Simulation summary

When the reaction Mo(PhMe)2(g) + 6 CH3CH2OH(g) → Mo(s) + 6 CH3CHO(g) + 7 C2H4(g) is calculated with r2SCAN+rVV10//rev-vdW-DF2 (remark: this method missed its lab check, putting depositions too far uphill), the ΔE_rxn (electronic) is 7.40 eV, the Δ_rG at 200 °C, p_i = 1 bar for every gas is 1.42 eV, the Δ_rG at 300 °C, p_i = 1 bar for every gas is 0.36 eV and the Δ_rG at 400 °C, p_i = 1 bar for every gas is -0.70 eV.

When aluminum interstitial in amorphous SnO2 (q = +3, midgap Fermi level, mean over the most stable site in each supercell) is calculated with PBEsol on r2SCAN geometries (remark: not checked against measurements; a learned potential made the glass), the solution energy referenced to bulk Al is -7.78 eV and the dissolution energy with respect to a free Al atom is -11.59 eV.

When wurtzite Al0.83Sc0.17N with Ga on 33.3% of the cation sites (stress-free, one quasi-random Al24Ga16Sc8N48 cell) is calculated with PBEsol, the lattice parameter a is 3.203 Å and the unit-cell edge c is 5.095 Å.

We ran r2SCAN on In2NiY (space group #63) (structure optimized with r2SCAN, axes chosen so that b > c > a) and found that its ballistic conductance per unit area across the (111) plane is 0.432 ×10¹⁵ S/m².